DFT results

According to r²SCAN+rVV10, the band of the Si-N stretch of NH2 bonded to Si (2 modes per cell) at the reacting site before the step N-H* + SiMe2(NMe2)2 → N-SiMe2(NMe2)* + HNMe2 on NH2/NH-terminated β-Si3N4(0001) (6.0 NH2 nm⁻², 6.0 NH nm⁻²) (A_cell = 1.5 nm²) (remark: such values missed their lab check in r2SCAN+rVV10) has a harmonic wavenumber of the band's lowest mode of 834 cm-1, a harmonic wavenumber of the band's highest mode of 842 cm-1, a harmonic wavenumber (as seen by a field normal to the surface) of 842 cm-1 and a harmonic wavenumber (as seen by a field parallel to the surface) of 835 cm-1.